Within r²SCAN on HSE06 geometries, gallium replacing aluminum neighboring chlorine replacing oxygen in alpha-aluminium oxide (charge 0, spin 1/2, about C1 symmetry, nucleus: O with 3 Al at 1.81 to 1.93 Å and 1 Ga at 1.90 Å, 1.9 Å from the atom with the most spin) (remark: this charge is never the stable one) is found to have a CQ(¹⁷O) of 1.53 MHz and a local spin population from Voronoi analysis of 0.118 electrons.
Cobalt replacing hafnium in ordered Hf0.5Zr0.5O2 (Pc) (polar orthorhombic phase, Hf and Zr in alternate (001) planes, charge 0, spin 5/2, about C1 symmetry, nucleus: O with 1 Co at 2.00 Å, 1 Hf at 2.35 Å and 1 Zr at 2.37 Å, 2.0 Å from the atom with the most spin) was studied in r²SCAN on HSE06 geometries (remark: a lower, rearranged state exists), where its CQ(¹⁷O) equals -9.79 MHz and its local spin population from Voronoi analysis equals 0.822 electrons.
Within HSE06 hybrid DFT, palladium replacing zirconium in baddeleyite (zirconium oxide) (charge +1, spin 1/2, about C1 symmetry, nucleus: O with 3 Zr at 2.05 to 2.21 Å, 2.76 Å from the atom with the most spin) (remark: a lower, rearranged state exists; the sign means little, as η is near 1) is found to have a CQ(¹⁷O) of 1.19 MHz and a ηQ of 0.99.
Tin replacing hafnium in zircon-type hafnium orthosilicate (charge +1, spin 1/2, about C1 symmetry, nucleus: O with 1 Si at 1.66 Å and 2 Hf at 2.20 to 2.27 Å, 2.35 Å from the atom with the most spin) was studied in r²SCAN on HSE06 geometries, where its CQ(¹⁷O) equals 3.77 MHz and its local spin population from Voronoi analysis equals 0.309 electrons.
Within PBEsol on HSE06 geometries, rhodium replacing hafnium in monoclinic hafnium dioxide (charge +1, spin 1, about C1 symmetry, nucleus: O with 1 Rh at 1.84 Å and 2 Hf at 2.31 to 2.33 Å, 1.84 Å from the atom with the most spin) (remark: the sign means little, as η is near 1) is found to have a CQ(¹⁷O) of 2.76 MHz.
Within r²SCAN on HSE06 geometries, magnesium replacing zinc neighboring silver replacing zinc in wurtzite zinc(II) oxide (charge 0, spin 1/2, about C1 symmetry, nucleus: O with 3 Zn at 1.94 Å and 1 Ag at 2.29 Å, 2.29 Å from the atom with the most spin) is found to have a CQ(¹⁷O) of 1.06 MHz and a local spin population from Voronoi analysis of 0.075 electrons.
Manganese replacing titanium in tetragonal strontium titanium oxide (charge -1, spin 2, about C1 symmetry, nucleus: O with 1 Mn at 1.92 Å, 1 Ti at 1.96 Å and 4 Sr at 2.70 to 2.79 Å, 1.92 Å from the atom with the most spin) was studied in r²SCAN on HSE06 geometries (remark: some of the distortion may be the host's own), where its CQ(¹⁷O) equals -3.25 MHz and its local spin population from Voronoi analysis equals 0.023 electrons.
Copper in an interstitial position neighboring zirconium replacing silicon in alpha-quartz silicon dioxide (charge +2, spin 1/2, about C1 symmetry, nucleus: O with 1 Si at 1.65 Å, 1 Zr at 2.03 Å and 1 Cu at 2.05 Å, 2.05 Å from the atom with the most spin) was studied in r²SCAN on HSE06 geometries, where its CQ(¹⁷O) equals 3.60 MHz and its local spin population from Voronoi analysis equals 0.076 electrons.
Within r²SCAN on HSE06 geometries, Be on Ga's site next to a vacancy of Ga in beta-Ga2O3 (C2/m) (charge -1, spin 1/2, on the Ga site with 4 O at a mean 1.84 Å and the Ga site with 6 O at a mean 2.00 Å, about C1 symmetry, nucleus: O with 1 O at 1.30 Å and 1 Ga at 1.97 Å, 1.3 Å from the atom with the most spin) (remark: this charge is never the stable one; the ground state is unsure) is found to have a CQ(¹⁷O) of -13.6 MHz and a local spin population from Voronoi analysis of 0.438 electrons.
Within r²SCAN on HSE06 geometries, zirconium replacing yttrium in bixbyite yttrium(III) oxide (charge 0, spin 1/2, on the Y site with 6 O at a mean 2.28 Å, about C3 symmetry, nucleus: O with 4 Y at 2.24 to 2.31 Å, 4.09 Å from the atom with the most spin, mean of 3 alike) is found to have a CQ(¹⁷O) of -0.86 MHz and a local spin population from Voronoi analysis of 0.036 electrons.
Sb on Ge's site next to a vacancy of Ge in rutile GeO2 (P42/mnm) (charge -2, spin 1/2, about C1 symmetry, nucleus: O with 2 Ge at 1.91 Å, with the most spin) was studied in r²SCAN on HSE06 geometries (remark: the sign means little, as η is near 1), where its CQ(¹⁷O) equals -11.7 MHz.
Chromium replacing titanium in anatase (titania) (charge +2, spin 1, about Cs symmetry, nucleus: O with 1 Cr at 2.01 Å and 2 Ti at 2.13 to 2.24 Å, 2.01 Å from the atom with the most spin) was studied in r²SCAN on HSE06 geometries (remark: a lower, rearranged state exists; the ground state is unsure), where its CQ(¹⁷O) equals -12.3 MHz and its local spin population from Voronoi analysis equals 0.813 electrons.
B on Mg's site next to Li on Mg's site in MgO (Fm-3m) (charge +1, spin 1/2, about Cs symmetry, nucleus: O with 6 Mg at 2.08 to 2.14 Å, 2.89 Å from the atom with the most spin, mean of 2 alike) was studied in r²SCAN on HSE06 geometries (remark: HSE06, which gave the structure, may spread the hole too far), where its CQ(¹⁷O) equals -0.75 MHz and its local spin population from Voronoi analysis equals 0.041 electrons.
Phosphorus replacing silicon neighboring nitrogen replacing oxygen in zirconium orthosilicate (I41/amd) (charge +1, spin 1/2, about Cs symmetry, nucleus: O with 1 Si at 1.63 Å and 2 Zr at 2.12 to 2.32 Å, 2.82 Å from the atom with the most spin, mean of 2 alike) was studied in HSE06 hybrid DFT (remark: the sign means little, as η is near 1), where its CQ(¹⁷O) equals -2.75 MHz and its ηQ equals 0.96.
Osmium replacing indium in bixbyite indium sesquioxide (charge +3, spin 1, on the In site with 6 O at a mean 2.19 Å, about C2 symmetry, nucleus: O with 1 Os at 2.08 Å and 3 In at 2.16 to 2.30 Å, 2.08 Å from the atom with the most spin, mean of 2 alike) was studied in r²SCAN on HSE06 geometries, where its CQ(¹⁷O) equals -2.71 MHz and its local spin population from Voronoi analysis equals 0.033 electrons.